DFT results

r2SCAN gives a Ga atom (neighbours O at 1.78, 1.82 and 1.88 Å; H at 1.67 Å; nearest metal Ga at 2.93 Å; 1.67 Å from the defect) at an O vacancy holding one H (charge +1; as H on metal; the missing O was bonded to 2 Ga; nearest metals Ga at 1.8 Å, Ga at 2.0 Å, Ga at 2.7 Å, In at 3.3 Å and In at 3.6 Å) in amorphous In-Ga oxide (In:Ga = 1:2) (remark: not checked against measurements; a learned potential made the glass; without the cell's charged background, about 0.2 eV higher per unit of positive charge; with the core hole its sign may differ) a Ga 1s binding energy shift without final-state effects, relative to the Ga average in the defect-free film of 0.66 eV and a defect-induced initial-state shift in the Ga 1s binding energy of the same atom of 1.06 eV.